{"compound": "sinoite (disilicon dinitride oxide)", "system": "B_i defect", "method": "HSE", "d_min(B–O), q = +3 [Å]": 1.33, "d_min(B–O), q = +2 [Å]": 1.49, "d_min(B–N), q = +1 [Å]": 1.40, "d_min(B–O), q = 0 [Å]": 1.24, "d_min(B–O), q = -1 [Å]": 1.28, "d_min(B–O), q = -2 [Å]": 1.42}
{"compound": "β-gallium sesquioxide", "space_group": "C2/m, no. 12", "system": "B_i defect", "method": "DD-RSH-CAM", "remark": "this charge state isn't settled", "d_min(B–O), q = +3 [Å]": 1.47, "d_min(B–O), q = +1 [Å]": 1.33}
{"compound": "cubic SrTiO3", "space_group": "Pm-3m", "system": "B on Sr's site", "method": "HSE", "d_min(B–O), q = +1 [Å]": 1.37, "displacement of B from the lattice site in charge state +1 [Å]": 1.67}
{"compound": "hafnium zirconate (HfZrO4)", "space_group": "P21, no. 4", "system": "B_O defect, ordered alloy, substitution at a 2a site surrounded by 2 zirconium, 1 hafnium and 1 oxygen atoms, on average 2.21 Å away", "method": "HSE", "d_min(B–O), q = +3 [Å]": 1.48, "displacement of B from the lattice site in charge state +3 [Å]": 1.30, "d_min(B–O), q = +1 [Å]": 1.49, "displacement of B from the lattice site in charge state +1 [Å]": 1.27, "d_min(B–O), q = -1 [Å]": 1.55, "displacement of B from the lattice site in charge state -1 [Å]": 1.04}
{"compound": "Dy2O3", "space_group": "Ia-3", "system": "B on Dy's site, on the 8a site with 6 O neighbours at a mean 2.28 Å", "method": "HSE", "remark": "this charge state isn't settled", "d_min(B–O), q = +4 [Å]": 1.39, "displacement of B from the lattice site in charge state +4 [Å]": 1.13, "d_min(B–O), q = +3 [Å]": 1.39, "displacement of B from the lattice site in charge state +3 [Å]": 1.18, "d_min(B–O), q = +1 [Å]": 1.39, "displacement of B from the lattice site in charge state +1 [Å]": 1.20}
{"compound": "wurtzite beryllium monoxide", "space_group": "P63mc, no. 186", "system": "B_Be defect", "method": "HSE", "d_min(B–O), q = +1 [Å]": 1.50, "displacement of B from the lattice site in charge state +1 [Å]": 0.01, "d_min(B–O), q = -1 [Å]": 1.52, "displacement of B from the lattice site in charge state -1 [Å]": 0.78}
{"compound": "monoclinic hafnium(IV) oxide", "space_group": "P21/c, no. 14", "system": "B_O defect, 4e Wyckoff site with mixed coordination by hafnium (3) and oxygen (1), ⟨d⟩ = 2.19 Å over all neighbours", "method": "r²SCAN", "d_min(B–O), q = +5 [Å]": 1.45, "displacement of B from the lattice site in charge state +5 [Å]": 2.24, "d_min(B–O), q = 0 [Å]": 1.48, "displacement of B from the lattice site in charge state 0 [Å]": 1.17, "d_min(B–O), q = -1 [Å]": 1.57, "displacement of B from the lattice site in charge state -1 [Å]": 1.15}
{"compound": "rhombohedral yttrium oxide fluoride", "space_group": "R-3m, no. 166", "system": "B_F defect", "method": "HSE", "d_min(B–O), q = 0 [Å]": 1.47, "displacement of B from the lattice site in charge state 0 [Å]": 1.01, "d_min(B–Y), q = -2 [Å]": 2.34, "displacement of B from the lattice site in charge state -2 [Å]": 0.02, "d_min(B–Y), q = -3 [Å]": 2.24, "displacement of B from the lattice site in charge state -3 [Å]": 0.03}